Computed values

Q: What does PBEsol on rescaled r2SCAN geometries give for S trapped at a vacancy of Ir in IrO2 [P42/mnm] (S next to 3 O) (remark: not checked against measurements)?
A: The binding energy of interstitial sulfur to the vacancy excluding ZPE (positive for attraction) is 4.70 eV and the trapping energy of interstitial sulfur at the vacancy (positive if trapping is favourable, including r2SCAN zero-point energy) is 4.72 eV.

Q: What does PBEsol on rescaled r2SCAN geometries give for S trapped at a vacancy of Si in TaSi2 [P6222] (S next to 5 Ta and 7 Si) (remark: not checked against measurements)?
A: The binding energy of interstitial sulfur to the vacancy excluding ZPE (positive for attraction) is 6.34 eV and the trapping energy of interstitial sulfur at the vacancy (positive if trapping is favourable, including r2SCAN zero-point energy) is 6.35 eV.